Relaxed structures from a DFT study of Ag on Ga's site in Ga7AlAs8 (F-43m)

They can include metastable forms and reference structures, such as a clean host or a free molecule. Learned potentials proposed many of the starting structures, and made any amorphous part.

A periodic cell (AgAl8As64Ga55, charge -1, atomic moments summing to 0.6 μB), relaxed in r2SCAN:
128
Lattice="-11.3396 0 11.3396 0 11.3396 11.3396 -11.3396 11.3396 0" pbc="T T T"
Ga -5.664 5.664 0.007
Ga -8.51 8.513 0.007
As -1.441 1.397 1.397
As -4.238 4.248 1.415
As -7.086 7.089 1.419
As -9.924 9.939 1.421
Ga -5.659 2.839 2.835
Ga -8.502 5.669 2.838
Ga -2.838 5.684 2.845
Ga -11.338 8.516 2.836
Ga -8.51 11.337 2.883
As -4.233 1.414 4.237
As -12.75 9.938 4.25
As -7.081 4.255 4.255
As -1.431 4.329 4.27
As -9.92 7.089 4.252
As -4.263 7.1 4.255
As -7.073 9.905 4.256
As -9.883 12.724 4.297
Ga -2.807 2.841 5.643
Ga -5.658 0.012 5.664
Ga -8.501 2.841 5.67
Ga -11.333 5.673 5.672
Al -5.666 5.674 5.667
Ga -14.161 8.511 5.661
Ga -8.498 8.501 5.677
Al -11.296 11.339 5.662
Ga -5.671 11.338 5.673
Ga -8.5 14.131 5.662
As -7.087 1.42 7.09
As -9.921 4.251 7.091
As -4.249 4.253 7.078
As -12.754 7.086 7.09
As -7.08 7.081 7.088
As -1.416 7.099 7.101
As -15.588 9.926 7.084
As -9.923 9.909 7.089
As -4.25 9.922 7.086
As -12.744 12.754 7.07
As -7.07 12.759 7.101
As -9.917 15.588 7.072
Ga -8.51 0.008 8.52
Ga -11.339 2.84 8.522
Ga -14.165 5.659 8.514
Ga -8.501 5.671 8.505
Ga -17.01 8.509 8.507
Ga -11.329 8.508 8.503
Ga -5.667 8.504 8.504
Ga -14.166 11.35 8.495
Ga -8.5 11.332 8.494
Ga -2.835 11.337 8.509
Ga -17.002 14.171 8.503
Ga -11.337 14.178 8.492
Ga -5.662 14.168 8.504
Ga -14.168 17.002 8.501
Ga -8.509 17.004 8.496
As -9.932 1.419 9.945
As -12.754 4.25 9.942
As -7.086 4.251 9.924
As -15.591 7.088 9.924
As -9.919 7.098 9.907
As -4.25 7.079 9.915
As -18.424 9.931 9.931
As -12.756 9.927 9.917
As -7.082 9.924 9.921
As -1.417 9.907 9.912
As -15.589 12.758 9.924
As -9.918 12.757 9.914
As -4.261 12.757 9.91
As -12.748 15.594 9.923
As -7.085 15.594 9.921
As -9.919 18.428 9.922
Al -11.328 5.693 11.332
Ga -14.175 8.514 11.341
Ga -8.498 8.504 11.332
Ga -2.837 8.501 11.334
Ga -11.335 11.343 11.335
Al -5.667 11.343 11.332
Ga -0.047 11.338 11.35
Al -17.019 11.357 11.348
Ga -2.826 14.124 11.345
Ga -14.168 14.178 11.336
Ga -8.503 14.175 11.338
Ga -17.005 17.008 11.338
Al -11.34 17.018 11.338
Ga -8.531 2.851 11.374
As -9.896 4.352 12.73
As -4.266 9.908 12.744
As -12.761 7.097 12.754
As -7.065 7.102 12.754
As -15.598 9.934 12.752
As -9.918 9.924 12.754
As -18.443 12.759 12.771
As -12.753 12.759 12.757
As -7.082 12.759 12.756
As -15.589 15.59 12.757
As -9.923 15.599 12.751
As -12.754 18.43 12.757
Ga -2.826 11.327 14.12
Ga -8.49 5.682 14.16
Ga -17.003 8.508 14.176
Ga -11.339 8.504 14.176
Ga -5.662 8.509 14.173
Ga -14.173 11.338 14.176
Ga -8.501 11.344 14.172
Ag -22.651 14.172 14.174
Ga -17.019 14.179 14.178
Ga -11.332 14.178 14.173
Ga -14.169 17.011 14.172
As -9.912 7.097 15.595
As -12.751 9.928 15.597
As -7.081 9.93 15.594
As -15.592 12.758 15.592
As -9.92 12.759 15.595
As -18.429 15.594 15.597
As -12.752 15.593 15.594
As -15.586 18.426 15.593
Ga -11.346 5.683 17.012
Ga -14.172 8.505 17.01
Ga -8.505 8.514 17.014
Al -11.341 11.349 17.014
Ga -14.173 14.174 17.014
Al -17.01 17.009 17.005
As -9.923 9.936 18.43
As -12.753 12.761 18.435
As -15.59 15.598 18.424
As -18.424 18.43 18.426
Ga -11.336 8.508 19.843

A periodic cell (AgAl8As64Ga55, charge +1, atomic moments summing to 0.6 μB), relaxed in r2SCAN:
128
Lattice="-11.3396 0 11.3396 0 11.3396 11.3396 -11.3396 11.3396 0" pbc="T T T"
Ga -0.005 0.004 0.003
As -1.468 1.427 1.359
As -4.253 4.255 1.407
As -7.088 7.094 1.416
As -9.921 9.945 1.427
Ga -5.666 2.839 2.831
Ga -8.502 5.668 2.834
Ga -11.338 8.512 2.836
Ga -8.502 11.345 2.867
As -4.248 1.42 4.246
As -9.918 7.093 4.25
As -7.082 4.256 4.251
As -1.463 4.314 4.283
As -4.259 7.103 4.255
As -12.74 9.946 4.254
As -7.073 9.917 4.257
As -9.869 12.756 4.305
Ga -8.501 2.84 5.666
Ga -11.335 5.674 5.668
Al -5.668 5.67 5.661
Ga -14.163 8.512 5.663
Ga -8.499 8.503 5.672
Ga -17.005 11.337 5.67
Al -11.298 11.346 5.669
Ga -8.477 14.142 5.686
Ga -14.168 14.153 5.673
Ga -11.328 17.004 5.674
As -7.086 1.421 7.086
As -9.921 4.255 7.085
As -4.251 4.265 7.087
As -12.754 7.093 7.085
As -7.079 7.087 7.085
As -1.418 7.099 7.097
As -15.587 9.928 7.085
As -9.915 9.918 7.091
As -4.245 9.923 7.087
As -12.743 12.756 7.084
As -7.059 12.754 7.109
As -9.911 15.589 7.085
Ga -11.342 2.841 8.507
Ga -8.503 5.67 8.497
Ga -17.009 8.508 8.505
Ga -11.335 8.508 8.5
Ga -5.666 8.501 8.504
Ga -19.841 11.334 8.507
Ga -14.168 11.34 8.502
Ga -8.498 11.334 8.501
Ga -17 14.154 8.502
Ga -11.336 14.177 8.502
Ga -14.164 16.999 8.509
As -9.922 1.424 9.92
As -12.761 4.259 9.918
As -7.076 4.264 9.915
As -15.592 7.093 9.919
As -9.913 7.101 9.906
As -4.245 7.09 9.92
As -18.422 9.933 9.927
As -12.755 9.926 9.92
As -7.077 9.924 9.922
As -1.417 9.921 9.916
As -15.586 12.76 9.924
As -9.916 12.759 9.918
As -4.268 12.753 9.9
As -12.746 15.596 9.926
As -7.084 15.597 9.919
As -9.917 18.432 9.925
Ga -17.009 5.672 11.336
Al -11.347 5.689 11.315
Ga -19.844 8.514 11.342
Ga -14.177 8.51 11.338
Ga -8.5 8.506 11.334
Al -17.012 11.349 11.343
Ga -11.335 11.341 11.335
Al -5.668 11.347 11.338
Ga -19.84 14.16 11.343
Ga -14.168 14.179 11.337
Ga -8.501 14.176 11.338
Ga -2.854 14.157 11.309
Ga -16.997 17.005 11.341
Al -11.335 17.016 11.34
Ga -14.167 19.842 11.344
As -9.884 4.329 12.69
As -7.071 7.099 12.748
As -4.253 9.925 12.746
As -12.758 7.096 12.752
As -15.594 9.934 12.75
As -9.918 9.925 12.753
As -18.428 12.763 12.767
As -12.752 12.761 12.754
As -7.084 12.762 12.756
As -15.586 15.594 12.758
As -9.92 15.599 12.752
As -12.749 18.432 12.758
Ga -14.184 5.677 14.164
Ga -17.003 8.508 14.164
Ga -11.339 8.505 14.171
Ga -14.172 11.339 14.171
Ga -8.5 11.342 14.171
Ga -2.825 11.338 14.164
Ag -22.658 14.174 14.173
Ga -17.01 14.179 14.177
Ga -11.332 14.178 14.171
Ga -19.834 16.999 14.177
Ga -14.168 17.013 14.172
Ga -17 19.847 14.183
As -9.917 7.092 15.588
As -12.749 9.931 15.591
As -7.084 9.927 15.592
As -15.587 12.762 15.59
As -9.916 12.762 15.59
As -18.421 15.594 15.599
As -12.751 15.597 15.591
As -15.583 18.432 15.59
Ga -14.165 8.507 17.001
Ga -17.003 11.34 17.008
Al -11.335 11.349 17.007
Ga -14.173 14.179 17.011
Al -17.008 17.017 17.006
Ga -19.841 19.843 17.012
As -9.919 9.933 18.421
As -12.752 12.763 18.424
As -15.594 15.602 18.419
As -18.424 18.433 18.427
Ga -14.167 11.344 19.842
Ga -17.001 14.177 19.841
Ga -19.841 17.011 19.842
Ga -14.175 17.008 19.839
Ga -22.659 19.847 19.842

A periodic cell (AgAl8As64Ga55, charge -2), relaxed in r2SCAN:
128
Lattice="-11.3396 0 11.3396 0 11.3396 11.3396 -11.3396 11.3396 0" pbc="T T T"
Ga -5.66 5.655 0.013
Ga -8.516 8.514 0.009
As -1.436 1.398 1.397
As -4.232 4.248 1.422
As -7.087 7.087 1.416
As -9.923 9.944 1.42
Ga -5.655 2.835 2.836
Ga -8.502 5.67 2.839
Ga -11.34 8.523 2.833
Ga -5.665 8.503 2.842
Ga -2.824 5.66 2.889
Ga -8.513 11.357 2.881
As -4.232 1.421 4.249
As -12.756 9.943 4.246
As -7.075 9.911 4.242
As -7.079 4.258 4.257
As -1.435 4.272 4.271
As -9.92 7.095 4.253
As -4.265 7.097 4.252
As -9.889 12.72 4.292
Ga -5.659 0.012 5.657
Ga -8.502 2.839 5.67
Ga -2.824 2.891 5.659
Ga -11.333 5.671 5.671
Al -5.665 5.678 5.678
Ga -0.051 5.658 5.658
Ga -14.161 8.515 5.656
Ga -8.502 8.518 5.675
Ga -2.842 8.499 5.675
Ga -5.68 11.335 5.674
Al -11.302 11.352 5.657
Ga -8.512 14.129 5.654
As -7.086 1.417 7.087
As -9.919 4.253 7.095
As -4.265 4.252 7.097
As -12.757 7.085 7.086
As -7.09 7.089 7.085
As -1.412 7.099 7.096
As -15.59 9.924 7.085
As -9.936 9.917 7.094
As -4.254 9.925 7.087
As -12.756 12.763 7.066
As -7.074 12.766 7.099
As -9.924 15.589 7.066
Ga -8.515 0.009 8.514
Ga -11.339 2.833 8.523
Ga -5.665 2.844 8.503
Ga -14.161 5.656 8.516
Ga -8.5 5.678 8.515
Ga -2.841 5.677 8.497
Ga -11.331 8.505 8.504
Ga -5.674 8.508 8.505
Ga -0.005 8.504 8.504
Ga -8.502 11.335 8.492
Ga -2.84 11.336 8.512
Ga -14.162 11.353 8.494
Ga -11.341 14.176 8.487
Ga -5.665 14.169 8.505
Ga -8.517 17 8.494
As -9.923 1.42 9.944
As -12.754 4.247 9.943
As -7.075 4.246 9.91
As -15.59 7.082 9.926
As -9.934 7.096 9.915
As -4.254 7.089 9.923
As -18.426 9.925 9.926
As -12.758 9.922 9.923
As -7.091 9.926 9.922
As -1.411 9.912 9.91
As -15.592 12.756 9.922
As -9.921 12.757 9.915
As -4.267 12.759 9.912
As -12.76 15.596 9.915
As -7.089 15.593 9.922
As -9.924 18.425 9.925
Al -11.299 5.66 11.349
Ga -5.678 5.675 11.334
Ga -8.5 8.496 11.333
Ga -2.84 8.514 11.334
Al -17.014 11.348 11.348
Ga -11.334 11.337 11.337
Al -5.664 11.333 11.333
Ga -2.824 14.121 11.35
Ga -14.176 14.18 11.335
Ga -8.504 14.171 11.34
Al -11.347 17.012 11.336
Ga -8.513 2.884 11.354
Ga -14.163 8.493 11.353
Ga -0.05 11.352 11.351
As -9.888 4.294 12.717
As -12.754 7.067 12.761
As -7.075 7.099 12.763
As -15.591 9.923 12.755
As -9.92 9.915 12.757
As -4.266 9.913 12.758
As -18.438 12.756 12.754
As -12.757 12.756 12.756
As -7.078 12.754 12.752
As -15.598 15.594 12.756
As -9.925 15.598 12.753
As -12.757 18.434 12.753
Ga -8.512 5.655 14.127
Ga -2.824 11.351 14.119
Ga -11.34 8.486 14.176
Ga -5.666 8.505 14.166
Ga -14.177 11.336 14.18
Ga -8.502 11.341 14.171
Ag -22.653 14.174 14.172
Ga -17.029 14.174 14.174
Ga -11.336 14.174 14.174
Ga -14.175 17.014 14.169
As -9.924 7.066 15.59
As -12.758 9.916 15.595
As -7.087 9.922 15.592
As -15.599 12.756 15.594
As -9.926 12.753 15.598
As -18.439 15.594 15.592
As -12.757 15.592 15.592
As -15.591 18.426 15.594
Ga -8.516 8.494 17
Al -11.346 11.335 17.013
Ga -14.176 14.169 17.013
Al -17.014 17 16.999
As -9.922 9.924 18.426
As -12.756 12.755 18.432
As -15.59 15.595 18.425
As -18.425 18.422 18.422
Ga -17.011 19.842 19.845

A periodic cell (AgAl4As32Ga27, charge +2), relaxed in HSE06:
64
Lattice="0 11.3396 0 -11.3396 0 0 0 0 11.3396" pbc="T T T"
Al -5.689 0.003 0.009
Al -11.301 5.667 0.003
Ga -2.833 8.5 0.003
As -1.502 1.345 1.399
As -7.099 1.441 1.405
As -9.918 4.262 1.403
As -4.276 4.252 1.417
As -7.084 7.099 1.41
As -1.402 7.082 1.406
As -9.929 9.906 1.418
As -4.268 9.912 1.404
Ga -8.509 0.02 2.791
Ga -5.679 2.83 2.839
Ag -0.01 2.821 2.846
Ga -8.51 5.673 2.784
Ga -2.834 5.681 2.791
Ga -5.673 8.504 2.802
Ga -0.014 8.506 2.839
Ga -2.872 11.312 2.85
As -7.098 4.264 4.228
As -9.921 7.083 4.23
As -1.43 9.915 4.25
As -9.91 1.332 4.345
As -4.269 1.415 4.255
As -1.5 4.264 4.329
As -4.267 7.081 4.265
As -7.096 9.92 4.26
Ga -5.675 0.006 5.665
Ga -2.873 2.817 5.702
Ga -8.505 2.881 5.655
Ga -11.3 5.676 5.662
Al -5.688 5.662 5.666
Ga -8.514 8.501 5.664
Ga -2.841 8.509 5.658
Al -0.041 11.305 5.706
As -7.096 1.408 7.09
As -1.43 1.418 7.096
As -9.927 4.251 7.106
As -4.27 4.266 7.097
As -7.094 7.089 7.082
As -1.438 7.089 7.086
As -9.92 9.915 7.094
As -4.264 9.918 7.089
Ga -8.514 0.005 8.509
Ga -2.842 0.01 8.501
Ga -0.015 2.831 8.505
Ga -5.672 2.867 8.506
Ga -8.5 5.69 8.51
Ga -2.833 5.668 8.51
Ga -11.309 8.504 8.505
Ga -5.677 8.509 8.501
As -9.92 1.439 9.924
As -4.269 1.401 9.926
As -7.083 4.259 9.908
As -1.403 4.264 9.926
As -9.932 7.092 9.918
As -4.257 7.089 9.919
As -7.094 9.926 9.92
As -1.438 9.921 9.92
Ga -11.302 0.011 11.332
Ga -8.508 2.887 11.334
Ga -2.838 2.877 11.324
Ga -5.68 5.684 11.326
Ga -8.501 8.501 11.322

A periodic cell (AgAl4As32Ga27, charge +1, net moment 1 μB), relaxed in HSE06:
64
Lattice="0 11.3396 0 -11.3396 0 0 0 0 11.3396" pbc="T T T"
Ga -11.294 0.018 0.007
Al -5.678 0.001 0.006
Ga -8.493 2.887 -0.001
Al -11.293 5.67 0.005
Ga -2.823 8.5 0.003
As -1.499 1.345 1.396
As -7.089 1.432 1.402
As -9.895 4.277 1.387
As -4.262 4.255 1.417
As -7.071 7.102 1.404
As -1.4 7.081 1.404
As -9.915 9.911 1.417
As -4.26 9.911 1.399
Ga -8.481 0.002 2.815
Ag -11.331 2.828 2.833
Ga -5.671 2.832 2.834
Ga -8.493 5.677 2.784
Ga -2.84 5.696 2.816
Ga -5.661 8.505 2.813
Ga -0.003 8.504 2.834
Ga -2.863 11.309 2.852
As -7.088 4.264 4.231
As -9.912 7.082 4.228
As -9.898 1.322 4.312
As -4.259 1.418 4.253
As -1.502 4.268 4.293
As -4.268 7.092 4.265
As -7.074 9.913 4.256
As -1.416 9.916 4.252
Ga -8.5 2.863 5.648
Ga -5.663 0.005 5.669
Ga -2.859 2.832 5.693
Ga -11.305 5.668 5.65
Al -5.678 5.665 5.671
Ga -8.502 8.502 5.664
Ga -2.831 8.508 5.664
Al -0.012 11.31 5.698
As -7.088 1.415 7.082
As -1.416 1.421 7.082
As -9.922 4.248 7.087
As -4.261 4.264 7.095
As -7.086 7.091 7.083
As -1.42 7.083 7.079
As -9.912 9.912 7.093
As -4.248 9.924 7.088
Ga -8.504 0.009 8.507
Ga -2.824 0.017 8.501
Ga -0.002 2.832 8.503
Ga -5.66 2.862 8.505
Ga -8.495 5.682 8.504
Ga -2.822 5.667 8.509
Ga -11.304 8.507 8.506
Ga -5.663 8.51 8.501
As -9.909 1.439 9.924
As -4.258 1.404 9.924
As -7.072 4.258 9.903
As -1.393 4.265 9.922
As -9.923 7.091 9.911
As -4.248 7.087 9.915
As -7.086 9.925 9.913
As -1.424 9.926 9.921
Ga -2.825 2.875 11.333
Ga -5.668 5.68 11.33
Ga -8.493 8.502 11.325

A periodic cell (AgAl4As32Ga27, net moment 2 μB), relaxed in HSE06:
64
Lattice="0 11.3396 0 -11.3396 0 0 0 0 11.3396" pbc="T T T"
Al -5.679 -0.001 0.006
Ga -2.827 8.5 0
As -7.09 1.432 1.404
As -1.479 1.356 1.392
As -9.882 4.293 1.373
As -4.252 4.252 1.416
As -7.07 7.103 1.409
As -1.4 7.081 1.406
As -9.918 9.92 1.415
As -4.26 9.912 1.404
Ga -8.499 0.011 2.819
Ag -11.316 2.84 2.826
Ga -5.672 2.834 2.834
Ga -8.498 5.674 2.783
Ga -2.83 5.678 2.82
Ga -11.338 8.502 2.834
Ga -5.661 8.504 2.815
Ga -2.855 11.319 2.831
As -7.09 4.263 4.236
As -9.911 7.08 4.236
As -1.415 9.923 4.247
As -9.896 1.338 4.331
As -4.25 1.419 4.25
As -1.478 4.274 4.311
As -4.261 7.086 4.261
As -7.078 9.918 4.251
Ga -5.665 0.006 5.662
Ga -8.5 2.849 5.657
Ga -2.855 2.837 5.691
Ga -11.322 5.672 5.662
Al -5.679 5.662 5.668
Ga -8.506 8.502 5.661
Ga -2.831 8.507 5.658
Al -0.011 11.31 5.699
As -7.079 1.417 7.088
As -1.417 1.42 7.087
As -9.917 4.254 7.089
As -4.261 4.263 7.096
As -7.084 7.091 7.081
As -1.419 7.093 7.086
As -9.913 9.912 7.095
As -4.25 9.924 7.082
Ga -8.507 0.008 8.505
Ga -2.832 0.007 8.5
Ga -11.338 2.834 8.504
Ga -5.662 2.852 8.504
Ga -8.498 5.68 8.505
Ga -2.825 5.666 8.507
Ga -11.316 8.504 8.504
Ga -5.666 8.508 8.501
As -9.912 1.433 9.928
As -4.261 1.406 9.922
As -7.068 4.26 9.904
As -1.399 4.261 9.926
As -9.922 7.096 9.913
As -4.247 7.087 9.917
As -7.086 9.928 9.916
As -1.42 9.92 9.914
Ga -11.324 0.006 11.335
Ga -2.831 2.848 11.329
Ga -8.497 2.885 11.332
Al -11.296 5.669 11.338
Ga -5.666 5.675 11.333
Ga -8.499 8.504 11.329

A periodic cell (AgAl4As32Ga27, charge -1, net moment 1 μB), relaxed in HSE06:
64
Lattice="0 11.3396 0 -11.3396 0 0 0 0 11.3396" pbc="T T T"
Ga -11.328 0.008 0.009
Al -5.676 0.001 0.008
Ga -2.835 2.842 -0.001
Ga -8.495 2.881 0.002
Al -11.304 5.667 0.009
Ga -2.826 8.503 0.003
As -7.093 1.417 1.413
As -1.472 1.374 1.388
As -9.883 4.29 1.371
As -4.256 4.265 1.419
As -7.07 7.105 1.412
As -1.416 7.079 1.415
As -9.908 9.922 1.421
As -4.258 9.915 1.409
Ag -11.316 2.841 2.834
Ga -5.672 2.835 2.829
Ga -8.499 5.67 2.786
Ga -5.658 8.505 2.829
Ga 0 8.504 2.829
Ga -2.843 11.331 2.827
Ga -2.853 5.698 2.865
Ga -8.477 11.328 2.869
As -7.094 4.255 4.243
As -9.917 7.079 4.24
As -9.886 1.337 4.274
As -4.249 1.424 4.255
As -1.484 4.284 4.254
As -4.278 7.102 4.268
As -7.058 9.901 4.256
As -1.41 9.926 4.253
Ga -8.505 2.803 5.642
Ga -0.018 5.663 5.647
Ga -5.66 0.001 5.668
Ga -2.838 2.876 5.667
Al -5.681 5.664 5.671
Ga -8.502 8.502 5.665
Ga -2.833 8.512 5.663
Al -11.307 11.332 5.67
As -7.074 1.415 7.091
As -1.409 1.426 7.065
As -9.923 4.244 7.064
As -4.264 4.261 7.098
As -7.089 7.086 7.087
As -1.419 7.095 7.088
As -9.917 9.911 7.096
As -4.245 9.927 7.093
Ga -8.503 0.003 8.505
Ga -2.82 0.02 8.495
Ga -11.338 2.836 8.498
Ga -5.659 2.845 8.503
Ga -8.509 5.668 8.498
Ga -2.829 5.669 8.506
Ga -11.318 8.506 8.504
Ga -5.667 8.507 8.501
As -9.912 1.429 9.926
As -4.259 1.409 9.92
As -7.073 4.253 9.901
As -1.406 4.259 9.925
As -9.93 7.088 9.914
As -4.25 7.089 9.92
As -7.084 9.923 9.92
As -1.418 9.924 9.915
Ga -5.673 5.674 11.333
Ga -8.503 8.501 11.33

A periodic cell (AgAl4As32Ga27, charge -2), relaxed in HSE06:
64
Lattice="0 11.3396 0 -11.3396 0 0 0 0 11.3396" pbc="T T T"
Ga -8.502 2.876 0.002
Al -11.309 5.658 0.01
Ga -5.666 5.663 0.005
Ga -8.512 8.503 0.001
Ga -2.828 8.502 -0.001
Al -5.68 11.336 0.004
As -7.095 1.415 1.417
As -1.437 1.396 1.381
As -9.871 4.299 1.369
As -4.234 4.251 1.417
As -7.071 7.101 1.418
As -1.418 7.076 1.42
As -9.921 9.937 1.415
As -4.265 9.908 1.407
Ga -2.824 0.01 2.773
Ga -5.667 2.837 2.831
Ag -11.303 2.851 2.817
Ga -8.502 5.667 2.791
Ga -11.336 8.507 2.83
Ga -5.66 8.505 2.826
Ga -8.503 0.004 2.882
Ga -2.835 5.675 2.886
As -4.229 1.424 4.244
As -1.411 9.942 4.242
As -9.882 1.374 4.294
As -7.095 4.251 4.252
As -1.436 4.288 4.271
As -9.923 7.075 4.251
As -4.275 7.101 4.264
As -7.062 9.908 4.25
Al -11.297 0.005 5.662
Ga -5.656 0.011 5.657
Ga -8.502 2.786 5.664
Ga -2.824 2.895 5.657
Al -5.681 5.663 5.67
Ga -0.049 5.672 5.667
Ga -8.505 8.505 5.661
Ga -2.826 8.516 5.655
As -7.061 1.418 7.1
As -1.411 1.426 7.065
As -9.921 4.253 7.07
As -4.265 4.261 7.099
As -7.09 7.087 7.089
As -1.418 7.11 7.1
As -9.92 9.912 7.095
As -4.247 9.928 7.08
Ga -8.506 0.007 8.502
Ga -2.826 0.013 8.491
Ga -11.336 2.837 8.501
Ga -5.66 2.842 8.502
Ga -8.512 5.666 8.505
Ga -2.827 5.668 8.506
Ga -11.325 8.505 8.503
Ga -5.666 8.508 8.5
As -9.923 1.416 9.933
As -4.274 1.404 9.907
As -1.418 4.248 9.932
As -7.071 4.25 9.907
As -9.934 7.088 9.92
As -4.253 7.084 9.923
As -7.091 9.92 9.92
As -1.419 9.908 9.898
Ga -0.049 0 11.336
Ga -2.835 2.781 11.333

A periodic cell (AgAl4As32Ga27, charge +2), relaxed in DD-RSH-CAM:
64
Lattice="0 11.3396 0 -11.3396 0 0 0 0 11.3396" pbc="T T T"
Al -5.689 0.003 0.01
Al -11.299 5.666 0.004
Ga -2.832 8.5 0.003
As -1.503 1.343 1.392
As -7.097 1.441 1.401
As -9.931 4.26 1.406
As -4.277 4.252 1.416
As -7.084 7.099 1.412
As -1.398 7.081 1.402
As -9.929 9.905 1.417
As -4.269 9.916 1.4
Ga -8.509 0.02 2.79
Ga -5.679 2.831 2.839
Ga -8.514 5.67 2.78
Ga -2.833 5.682 2.79
Ga -5.672 8.505 2.803
Ga -0.013 8.505 2.839
Ag -0.015 2.811 2.856
Ga -2.87 11.314 2.851
As -7.097 4.268 4.228
As -9.919 7.082 4.228
As -4.269 1.415 4.254
As -1.501 4.271 4.331
As -4.27 7.078 4.268
As -7.097 9.92 4.259
As -1.427 9.917 4.251
As -9.908 1.323 4.354
Ga -5.676 0.006 5.664
Ga -2.871 2.817 5.7
Ga -8.504 2.882 5.655
Ga -11.298 5.678 5.662
Al -5.689 5.661 5.665
Ga -8.515 8.501 5.662
Ga -2.84 8.509 5.658
Al -0.042 11.303 5.707
As -7.096 1.409 7.09
As -1.427 1.416 7.094
As -9.927 4.252 7.107
As -4.27 4.269 7.093
As -7.091 7.087 7.079
As -1.437 7.089 7.086
As -9.92 9.917 7.091
As -4.264 9.917 7.089
Ga -8.514 0.007 8.509
Ga -2.842 0.01 8.501
Ga -0.013 2.831 8.505
Ga -5.671 2.867 8.505
Ga -8.5 5.689 8.511
Ga -2.832 5.668 8.509
Ga -11.31 8.505 8.504
Ga -5.677 8.509 8.501
As -9.918 1.441 9.924
As -4.272 1.398 9.929
As -7.083 4.257 9.908
As -1.399 4.268 9.928
As -9.936 7.09 9.92
As -4.257 7.088 9.919
As -7.091 9.929 9.922
As -1.437 9.921 9.919
Ga -11.301 0.011 11.33
Ga -8.512 2.89 11.337
Ga -2.837 2.879 11.323
Ga -5.681 5.683 11.326
Ga -8.501 8.5 11.323

A periodic cell (AgAl4As32Ga27, charge +1, net moment 1 μB), relaxed in DD-RSH-CAM:
64
Lattice="0 11.3396 0 -11.3396 0 0 0 0 11.3396" pbc="T T T"
Ga -11.291 0.017 0.004
Al -5.679 0.002 0.008
Ga -8.497 2.89 0.001
Al -11.292 5.67 0.006
Ga -2.822 8.5 0.002
As -1.501 1.342 1.388
As -7.088 1.431 1.399
As -9.906 4.276 1.388
As -4.263 4.256 1.417
As -7.071 7.102 1.405
As -1.397 7.079 1.401
As -9.914 9.909 1.417
As -4.26 9.915 1.395
Ga -8.481 0.003 2.815
Ag -11.335 2.82 2.839
Ga -5.671 2.832 2.834
Ga -8.497 5.674 2.781
Ga -2.839 5.697 2.815
Ga -5.661 8.505 2.813
Ga -0.002 8.504 2.834
Ga -2.861 11.312 2.853
As -7.086 4.268 4.232
As -9.91 7.081 4.227
As -9.898 1.315 4.32
As -4.26 1.418 4.253
As -1.501 4.273 4.296
As -4.271 7.089 4.268
As -7.074 9.913 4.256
As -1.413 9.918 4.254
Ga -8.501 2.864 5.647
Ga -5.664 0.005 5.67
Ga -2.857 2.831 5.691
Ga -11.303 5.67 5.65
Al -5.679 5.664 5.671
Ga -8.502 8.502 5.662
Ga -2.83 8.508 5.664
Al -0.014 11.308 5.7
As -7.088 1.416 7.082
As -1.413 1.42 7.08
As -9.922 4.248 7.088
As -4.261 4.267 7.092
As -7.084 7.088 7.08
As -1.42 7.083 7.079
As -9.912 9.915 7.091
As -4.248 9.924 7.088
Ga -8.504 0.011 8.508
Ga -2.823 0.017 8.501
Ga -0.001 2.832 8.504
Ga -5.66 2.862 8.504
Ga -8.496 5.681 8.505
Ga -2.821 5.668 8.509
Ga -11.305 8.507 8.505
Ga -5.663 8.51 8.502
As -9.907 1.441 9.923
As -4.261 1.401 9.927
As -7.073 4.257 9.903
As -1.388 4.269 9.924
As -9.927 7.089 9.914
As -4.248 7.087 9.915
As -7.083 9.928 9.915
As -1.423 9.926 9.92
Ga -2.825 2.877 11.332
Ga -5.669 5.68 11.329
Ga -8.493 8.502 11.325

A periodic cell (AgAl4As32Ga27, net moment 2 μB), relaxed in DD-RSH-CAM:
64
Lattice="0 11.3396 0 -11.3396 0 0 0 0 11.3396" pbc="T T T"
Al -5.68 -0.001 0.007
Ga -2.826 8.5 0
As -7.089 1.432 1.4
As -1.48 1.355 1.387
As -9.891 4.293 1.373
As -4.253 4.253 1.415
As -7.07 7.103 1.41
As -1.396 7.08 1.402
As -9.918 9.919 1.415
As -4.261 9.916 1.401
Ga -8.5 0.011 2.818
Ag -11.317 2.833 2.832
Ga -5.672 2.834 2.834
Ga -8.501 5.672 2.781
Ga -2.829 5.679 2.818
Ga -11.337 8.502 2.834
Ga -5.661 8.504 2.815
Ga -2.854 11.321 2.832
As -4.251 1.419 4.25
As -7.089 4.267 4.236
As -9.91 7.079 4.235
As -1.413 9.925 4.249
As -9.896 1.33 4.339
As -1.479 4.279 4.313
As -4.264 7.082 4.264
As -7.078 9.918 4.251
Ga -5.666 0.006 5.662
Ga -2.854 2.836 5.689
Ga -8.5 2.85 5.658
Ga -11.321 5.674 5.662
Al -5.679 5.66 5.668
Ga -8.506 8.502 5.66
Ga -2.83 8.507 5.658
Al -0.012 11.308 5.7
As -7.079 1.418 7.088
As -1.414 1.418 7.085
As -9.917 4.255 7.09
As -4.262 4.266 7.093
As -7.081 7.089 7.078
As -1.419 7.093 7.086
As -9.914 9.915 7.093
As -4.25 9.923 7.082
Ga -8.507 0.01 8.505
Ga -2.832 0.007 8.5
Ga -11.337 2.834 8.505
Ga -5.661 2.852 8.504
Ga -8.498 5.68 8.506
Ga -2.825 5.667 8.507
Ga -11.316 8.505 8.503
Ga -5.666 8.507 8.501
As -9.911 1.434 9.928
As -4.264 1.403 9.925
As -7.069 4.259 9.904
As -1.396 4.264 9.928
As -9.925 7.093 9.915
As -4.247 7.087 9.918
As -7.083 9.93 9.918
As -1.42 9.92 9.914
Ga -11.322 0.006 11.333
Ga -2.83 2.849 11.328
Ga -8.5 2.887 11.334
Al -11.296 5.669 11.338
Ga -5.668 5.675 11.333
Ga -8.499 8.503 11.329
